Simulation summary

Within PBEsol with spin–orbit coupling, PdPtAuIn [Pmmm] is found to have a phonon cutoff energy of 23 meV. Within r2SCAN, YHg3 [P63/mmc] is found to have a phonon cutoff energy of 18 meV. Within r2SCAN, La3Al [Pm-3m] is found to have a phonon cutoff energy of 23 meV. Within PBEsol on HSE06 bands with spin–orbit coupling, negative charge carriers (e⁻) in stannite-type copper zinc germanium sulfide is found to have a phonon cutoff energy of 48 meV.